Q: What does r2SCAN give for BeSi3B21P3 in Pm, No. 6?
A: The net moment is 0.00 μB/atom.

Q: What does r2SCAN give for Co3Ge in P63/mmc, No. 194 (remark: the magnetic order is undecided)?
A: The net moment is 1.09 μB/atom.

Task: estimate the r²SCAN+rVV10 result for ordered SiTe0.5Se1.5 in C2, No. 5.
Answer: net moment 0.00 μB/atom

Q: What does r²SCAN+U give for Cu5O6 in P2/m, No. 10?
A: The net moment is 0.00 μB/atom.

Task: estimate the r²SCANh result for BaPbTi2O6 in R3m, No. 160.
Answer: net moment 0.00 μB/atom

Q: What does r2SCAN give for zinc-blende beryllium polonide in F-43m, No. 216?
A: The net moment is 0.00 μB/atom.

Task: estimate the r²SCAN+rVV10 result for Ag2PbSe3 in Cmc21, No. 36.
Answer: net moment 0.00 μB/atom

Q: What does r2SCAN give for cubic Laves phase LuCo2 in Fd-3m, No. 227?
A: The net moment is 0.73 μB/atom.

Task: estimate the PBEsol result for Y3NS in C2/m.
Answer: net moment 0.00 μB/atom

Q: What does HSE06 give for rhombohedral BaTiO3 in R3m?
A: The net moment is 0.00 μB/atom.

Q: What does r²SCAN+rVV10 give for Al2VS4 in P-3m1, No. 164?
A: The net moment is 0.00 μB/atom.

Q: What does r²SCAN+D4 give for TiGeTe3 in R3m, No. 160 (remark: the magnetic order is undecided)?
A: The net moment is 0.02 μB/atom.

Q: What does r2SCAN give for LaScTe2 in R-3m, No. 166?
A: The net moment is 0.00 μB/atom.

Task: estimate the r2SCAN result for Li63Al8N8 in P3m1, No. 156.
Answer: net moment 0.00 μB/atom

Q: What does r²SCAN+rVV10 give for ordered Hf0.5Zr0.5Cl4 in C2, No. 5?
A: The net moment is 0.00 μB/atom.

Task: estimate the HSE06 result for Zn2O(TeO3) in P213, No. 198.
Answer: net moment 0.00 μB/atom